- amorphous HfO2 (6.7 OH per nm²) that has undergone O-H* + WF6 → O-WF5* + HF, reaction WF5* + H2 → WHF4* + HF, 1.19 nm² cell: r2SCAN+rVV10 (remark: one patch of a glass that a learned potential made; the precursor's own reaction is doubtful) dTS(H–F) of the bond formed in the reaction 1.14 Å, dTS(W–H) of the bond formed in the reaction 1.85 Å, transition-state distance of the cleaved H-H bond 1.01 Å, dTS(W–F) of the bond cleaved in the reaction 2.33 Å, minimum possible magnitude of the transition state's imaginary frequency 426 cm-1, ZPE(TS) − ZPE(separated reactants) 0.14 eV
- disordered RuO2 layer on Ru(0001), with 3.8 OH per nm² (a model of ruthenium's native oxide), carrying the product of WF6 → WF5* + F* (with further changes of bonds), reaction WF5* + H2 → WHF4* + HF, 1.57 nm² cell: r2SCAN+rVV10 (remark: one patch of a glass that a learned potential made; the precursor's own reaction is doubtful) dTS(H–F) of the bond formed in the reaction 1.48 Å, dTS(W–H) of the bond formed in the reaction 1.98 Å, transition-state distance of the cleaved H-H bond 0.83 Å, dTS(Ru–F) of the bond cleaved in the reaction 2.99 Å, dTS(W–F) of the bond cleaved in the reaction 3.20 Å, minimum possible magnitude of the transition state's imaginary frequency 196 cm-1
- TiN(111), with a full layer of O in the places of the next N, and H on one O in three, carrying the product of O-H* + WF6 → O-WF5* + HF, reaction WF5* + H2 → WHF4* + HF, 0.93 nm² cell: r2SCAN+rVV10 dTS(H–F) of the bond formed in the reaction 1.13 Å, dTS(W–H) of the bond formed in the reaction 1.83 Å, transition-state distance of the cleaved H-H bond 1.02 Å, dTS(W–F) of the bond cleaved in the reaction 2.16 Å, minimum possible magnitude of the transition state's imaginary frequency 505 cm-1, ZPE(TS) − ZPE(separated reactants) 0.13 eV